tetragonal YBi2 (I4/mcm, No. 140) | r2SCAN+rVV10 | average Bader volume per Y atom: 17.8 Å3 | average Bader volume per Bi atom: 37.9 Å3
orthorhombic C4H8N2O5 (Pnma, No. 62) | r2SCAN + SOC | SOC-induced valence-band spin splitting: 0.00 meV | spin-splitting coefficient α_VB: 0.00 eV Å | conduction-band spin splitting: 0.00 meV | CB spin-splitting coefficient α: 0.00 eV Å
orthorhombic CaY2O4 (Pnma, No. 62) | DFT (r2SCAN) | n-type DOS effective mass: 0.97 m_0 | effective density of states in the conduction band at 300 K: 2.4e+19 cm^-3 | E_CB2 − E_CB1: 0.34 eV | hole effective mass: 3.5 m_0 | density of states effective mass of holes: 3.9 m_0 | effective density of states at the valence band edge at 300 K: 1.9e+20 cm^-3
rhombohedral K4Pu3TiTe8 (R-3m, No. 166) | r2SCAN+rVV10 | nearest-neighbour Ti–Te distance: 2.94 Å | nearest-neighbour Pu–Te distance: 3.13 Å | nearest-neighbour K–Te distance: 3.44 Å
tetragonal Pd4AgAu5 (P4/mmm, No. 123) | DFT (r2SCAN) | V_zz(Ag): -2.06 ×10²¹ V/m² | η_Q(Ag): 0.00
monoclinic La2IrSi2 (C2/m, No. 12) | DFT (r2SCAN) | D(E_F): 0.75 per eV per atom
tetragonal Hf4FeCo3 (I4/mmm, No. 139) | DFT (r2SCAN) | ρλ product along the least favorable axis: 15.9 ×10⁻¹⁶ Ω m² | charge-current spin polarization P_j: 64 %
monoclinic BiCdO2Cl (P2_1/m, No. 11) | r2SCAN+rVV10 | average net Bader charge per Bi atom: 1.86 e | average net Bader charge per Cd atom: 1.30 e | average net Bader charge per O atom: -1.22 e | average net Bader charge per Cl atom: -0.71 e
monoclinic Bi7Ti4TaO21 (C2, No. 5) | DFT (r2SCAN) | electron effective mass along b: 1.0 m_0 | m_e* along c: 1.3 m_0
rhombohedral Ba2Pd6SbAs (R-3m, No. 166) | DFT (r2SCAN) | elastic tensor component C11: 127 GPa | elastic tensor component C12: 64.3 GPa | elastic tensor component C13: 70.5 GPa | elastic tensor component C33: 105 GPa | elastic tensor component C44: 20.6 GPa | elastic tensor component C14: -11.3 GPa
tetragonal VPdAu6 (P4/mmm, No. 123) | DFT (r2SCAN) | average Bader volume per V atom: 10.7 Å3 | average Bader volume per Pd atom: 15.8 Å3 | average Bader volume per Au atom: 18.2 Å3
La2AgF8 (C2/m) | DFT (r2SCAN) | effective hole mass parallel to b: 6.7 m_0 | a-axis hole mass m_h,a: 14 m_0
Sr2Zn5Ge3 (P4mm) | DFT (r2SCAN) | formation energy per atom: -0.4 eV/atom
orthorhombic Ca3Ru (Cmcm, No. 63) | r2SCAN+rVV10 | energy width ΔE of the hyperbolic window: 0.00 eV | mean interband ε″ (800–2500 nm): 27
Pt3Al2 (I4/mmm) | DFT (r2SCAN) | D(E_F): 0.32 per eV per atom
C14H15ClN4O (P-1) | r2SCAN+rVV10 shifted to the HSE06 gap | photon energy at which the direct absorption coefficient reaches 1 μm⁻¹: 4.07 eV | theoretical E_onset − E_g: 0.02 eV | photon energy at which the direct absorption coefficient reaches 10 μm⁻¹: 4.10 eV | direct contribution to the absorption coefficient at 589 nm: 0.00 per μm | theoretical maximum power conversion efficiency of a 0.5 μm thick solar cell from direct absorption: 0.0 %